silicon carbide (P4_2/mnm), (001) biaxial strain, ε = +1.6%
functional: PBEsol on HSE06 bands+SOC
remark: doubtful
μe,⊥(300 K) along the strain-plane normal: 1132 cm² V⁻¹ s⁻¹
directionally averaged hole mobility at room temperature: 346.9 cm² V⁻¹ s⁻¹
average hole mobility in the strained plane at room temperature: 468.4 cm² V⁻¹ s⁻¹
μp normal to the strained plane at room temperature: 103.8 cm² V⁻¹ s⁻¹
expt.: unstrained SiC (4H, P63mc): electron mobility = 1000 cm²/(V s); unstrained SiC (phase not stated): hole mobility = 115 cm²/(V s)